Calculated properties

fluorinated m-HfO2(001) with 7.6 bridging F/nm², F atom (bonded to 2 Hf of the surface) of reacted F2 (split into 2 × F (on Hf)), coverage 0.95 × 10¹⁴ cm⁻²; HSE06 ΔSCF on r2SCAN+rVV10 geometries (remark: its lab check passed, but had no case like this; one of several forms of this termination; the surface is metastable, as it has a lower form; other products may be lower); binding energy Eb of the fluorine 1s level with respect to the vacuum level of the surface without adsorbates (calibrated to one measured line): 691.12 eV